Simulation summary

Cs₃Pb₃Bi (space group R3c, No. 161) by r2SCAN with spin-orbit coupling -> overall proportion of CBM spin polarization along one axis from r2SCAN 50 %, valence-band-edge valley splitting calculated with r²SCAN 0.000 meV
Zn₃SiSb₂Te₂ (space group P-4m2, No. 115) by r2SCAN with spin-orbit coupling -> overall proportion of CBM spin polarization along one axis from r2SCAN 50 %, valence-band-edge valley splitting calculated with r²SCAN 0.000 meV
LaBiO2Se (space group I4mm) by r2SCAN with spin-orbit coupling -> overall proportion of CBM spin polarization along one axis from r2SCAN 50 %, valence-band-edge valley splitting calculated with r²SCAN 0.000 meV